Simulation summary

Bi on the Se site (Bi_Se) in Zn4S3Se (space group P63mc) (site fraction 1/6) was studied in HSE06 (remark: doubtful: the k-mesh, or the interpolation on it, may be too coarse), where its calculated widest gap near the Fermi level equals 1.138 eV, its net spin moment of the cell equals 0.000 μB and its largest spin moment on one atom equals 0.000 μB.
Within DD-RSH-CAM, FrK2NbO4 (space group I-42m) is found to have a calculated band gap of 7.32 eV.
Bi substituting for Si (4-fold site) in SnSi3CGe3 (space group Amm2) (1 in 12) was studied in HSE06 (remark: doubtful: it includes the strain energy of another functional's geometry), where its substitution energy equals -0.36 eV.
The (101) facet of CaAgF4 (space group I41/a) (9.9 Å thin film) was studied in r2SCAN (remark: doubtful: the cells may differ in a second way, such as a distortion that only some of them made, so their differences needn't come from the stated change), where its surface energy equals 0.22 J/m².
Within LDA, the (10-10) facet of ScAl2 (space group P63/mmc) (4.6 Å thin film) is found to have a density of states within about 0.2 eV of the Fermi level of 0.600 states/eV per atom.
Cr2Hf2C3 (space group C2/m) was studied in PBEsol, where its bulk modulus equals 232 GPa.
Within r2SCAN, KGeTe3 (space group P-1) is found to have an electron effective mass of 0.57 electron masses.
Cr3W3Os2S8 (space group P1) was studied in HISS (remark: doubtful: the cell isn't fully relaxed), where its calculated band gap equals 1.22 eV.
The (101) facet of SrCu4Sn2 (space group I4/mcm) (8.4 Å thin film) was studied in HSE06, where its density of states within about 0.2 eV of the Fermi level equals 0.303 states/eV per atom.
The (110) surface of AuCu2Zn (space group Pmmm) (4.4 Å film) was studied in HSE06 (remark: doubtful: it includes the strain energy of another functional's geometry), where its surface energy equals 0.94 J/m².
Within LDA, the (10-10) facet of LaVN2 (space group P3121) (16.0 Å thin film) is found to have a work function of 3.55 eV.
The (110) surface of CuAl5 (space group Pmmm) (6.7 Å film) was studied in r2SCAN, where its surface energy equals 0.87 J/m².
Sr2Ni4Ga3Sn (space group C222) was studied in HISS, where its density of states within about 0.4 eV of the Fermi level equals 0.380 states/eV per atom.
Within HISS, Lu on the Sc site (Lu_Sc) (9-fold site) in Sc6Ru5Sn (space group C2/m) (site fraction 1/12) is found to have a density of states within about 0.4 eV of the Fermi level of 0.280 states/eV per atom.
A neutral Be vacancy (next to 2 S and 2 Se) in Be2Zn3SSe4 (space group Cm) (30-atom cell, from the pure elements) was studied in r2SCAN, where its formation energy equals 3.74 eV.
Within MACE-MPA-0 (machine-learned potential), Sr12Ag2MgIn (space group Cmmm) is found to have a highest zone-centre vibration of the computed cell of 158.6 cm⁻¹ and an energy of mixing from Sr6AgIn and Sr6AgMg in the I4/mmm structure of 1.155 meV/atom.
A neutral W interstitial (W_i) in NbWS2Se2 (space group P3m1) (simulation box of 48 atoms) was studied in r2SCAN+rVV10, where its largest shift of a host atom equals 1.012 Å.
Within LDA, a neutral Cu vacancy defect (v_Cu) (site 4 of 6) in gamma-brass Cu9Al4 (simulation box of 52 atoms) is found to have a density of states within about 0.4 eV of the Fermi level of 0.202 states/eV per atom.
Ca4IrO6 (space group R-3c) was studied in r2SCAN+rVV10, where its calculated widest gap near the Fermi level equals 2.773 eV and its calculated gap between filled and empty levels equals 0.000 eV.
Mg2InBi (space group P4/mmm) was studied in PBEsol, where its density of states within about 0.4 eV of the Fermi level equals 0.390 states/eV per atom.
Within PBEsol, neutral antisite Al on the Nb sublattice (Al_Nb) in NbAuAl2 (space group P4/mmm) (simulation box of 32 atoms) is found to have a density of states within about 0.4 eV of the Fermi level of 0.430 states/eV per atom.
Sn on the Cu site (Sn_Cu) in stannite copper zinc germanium sulfide (site fraction 1/10) was studied in r2SCAN, where its substitution energy equals 2.82 eV.
The (110) facet of Ba2YMoO6 (space group Fm-3m) (8.8 Å thin film) was studied in PBEsol, where its work function equals 2.97 eV.
Neutral antisite Ru on the Cu sublattice (Ru_Cu) (site 8 of 8) in RuNiCu8Al2 (space group P3m1) (simulation box of 36 atoms) was studied in vdW-DF-cx, where its density of states within about 0.4 eV of the Fermi level equals 0.564 states/eV per atom.